Calculated properties

We ran r2SCAN on tetragonal Ca₂BeGe₂O₇ [P-42₁m, no. 113] and found that its F_vib(50 K) is 76 meV per atom, its F_vib(100 K) is 75 meV per atom, its F_vib(200 K) is 66 meV per atom, its F_vib(298 K) is 51 meV per atom, its F_vib(600 K) is -30 meV per atom and its F_vib(1000 K) is -192 meV per atom.
When pyrite-type MnTe₂ [Pa-3, no. 205] is calculated with r2SCAN+rVV10, the F_vib(50 K) is 20 meV per atom, the F_vib(100 K) is 13 meV per atom, the F_vib(200 K) is -14 meV per atom, the F_vib(298 K) is -53 meV per atom, the F_vib(600 K) is -217 meV per atom and the F_vib(1000 K) is -494 meV per atom.
When hexagonal La(OH)3 [P63/m] is calculated with r2SCAN, the F_vib(50 K) is 155 meV per atom, the F_vib(100 K) is 154 meV per atom, the F_vib(200 K) is 146 meV per atom, the F_vib(298 K) is 131 meV per atom, the F_vib(600 K) is 55 meV per atom and the F_vib(1000 K) is -95 meV per atom.
When orthorhombic BaZrO₃ [Imma, no. 74] is calculated with r2SCAN, the F_vib(50 K) is 52 meV per atom, the F_vib(100 K) is 49 meV per atom, the F_vib(200 K) is 36 meV per atom, the F_vib(298 K) is 13 meV per atom, the F_vib(600 K) is -94 meV per atom and the F_vib(1000 K) is -292 meV per atom.
We ran r2SCAN on rhombohedral Ba₆Ga₅O [R-3c, no. 167] and found that its F_vib(50 K) is 17 meV per atom, its F_vib(100 K) is 10 meV per atom, its F_vib(200 K) is -21 meV per atom, its F_vib(298 K) is -63 meV per atom, its F_vib(600 K) is -236 meV per atom and its F_vib(1000 K) is -526 meV per atom.
We ran r2SCAN+U on Cr2UO6 [P-31m] and found that its F_vib(50 K) is 69 meV per atom, its F_vib(100 K) is 68 meV per atom, its F_vib(200 K) is 62 meV per atom, its F_vib(298 K) is 48 meV per atom, its F_vib(600 K) is -30 meV per atom and its F_vib(1000 K) is -188 meV per atom.
When tetragonal ZnIrSbO₆ [P4₂nm, no. 102] is calculated with r2SCAN, the F_vib(50 K) is 72 meV per atom, the F_vib(100 K) is 70 meV per atom, the F_vib(200 K) is 63 meV per atom, the F_vib(298 K) is 48 meV per atom, the F_vib(600 K) is -32 meV per atom and the F_vib(1000 K) is -193 meV per atom.
When trigonal BaMg₅Sb₄ [P-3m1, no. 164] is calculated with r2SCAN+rVV10, the F_vib(50 K) is 27 meV per atom, the F_vib(100 K) is 21 meV per atom, the F_vib(200 K) is -2 meV per atom, the F_vib(298 K) is -35 meV per atom, the F_vib(600 K) is -183 meV per atom and the F_vib(1000 K) is -438 meV per atom.
When trigonal BaCu₂SnS₄ [P3₁21, no. 152] is calculated with r2SCAN, the F_vib(50 K) is 32 meV per atom, the F_vib(100 K) is 27 meV per atom, the F_vib(200 K) is 6 meV per atom, the F_vib(298 K) is -25 meV per atom, the F_vib(600 K) is -162 meV per atom and the F_vib(1000 K) is -404 meV per atom.
When trigonal SrCd₂Sb₂ [P-3m1, no. 164] is calculated with r2SCAN+rVV10, the F_vib(50 K) is 17 meV per atom, the F_vib(100 K) is 9 meV per atom, the F_vib(200 K) is -22 meV per atom, the F_vib(298 K) is -64 meV per atom, the F_vib(600 K) is -239 meV per atom and the F_vib(1000 K) is -531 meV per atom.
We ran r2SCAN on trigonal BaPt₂O₆ [P-31m, no. 162] and found that its F_vib(50 K) is 64 meV per atom, its F_vib(100 K) is 62 meV per atom, its F_vib(200 K) is 50 meV per atom, its F_vib(298 K) is 31 meV per atom, its F_vib(600 K) is -63 meV per atom and its F_vib(1000 K) is -244 meV per atom.
When tetragonal Zn₂SnGeP₄ [I-4, no. 82] is calculated with r2SCAN, the F_vib(50 K) is 43 meV per atom, the F_vib(100 K) is 40 meV per atom, the F_vib(200 K) is 25 meV per atom, the F_vib(298 K) is 1 meV per atom, the F_vib(600 K) is -114 meV per atom and the F_vib(1000 K) is -324 meV per atom.
We ran r2SCAN on Ni and found that its F_vib(50 K) is 39 meV per atom, its F_vib(100 K) is 37 meV per atom, its F_vib(200 K) is 24 meV per atom, its F_vib(298 K) is 1 meV per atom, its F_vib(600 K) is -112 meV per atom and its F_vib(1000 K) is -321 meV per atom.
When orthorhombic CeRhAs [Pnma, no. 62] is calculated with r2SCAN, the F_vib(50 K) is 23 meV per atom, the F_vib(100 K) is 17 meV per atom, the F_vib(200 K) is -9 meV per atom, the F_vib(298 K) is -46 meV per atom, the F_vib(600 K) is -204 meV per atom and the F_vib(1000 K) is -473 meV per atom.
We ran r2SCAN+U on GeMoO4 [I41md] and found that its F_vib(50 K) is 76 meV per atom, its F_vib(100 K) is 75 meV per atom, its F_vib(200 K) is 69 meV per atom, its F_vib(298 K) is 57 meV per atom, its F_vib(600 K) is -16 meV per atom and its F_vib(1000 K) is -166 meV per atom.
When rhombohedral AuOCl [R-3, no. 148] is calculated with r2SCAN, the F_vib(50 K) is 51 meV per atom, the F_vib(100 K) is 47 meV per atom, the F_vib(200 K) is 30 meV per atom, the F_vib(298 K) is 5 meV per atom, the F_vib(600 K) is -110 meV per atom and the F_vib(1000 K) is -320 meV per atom.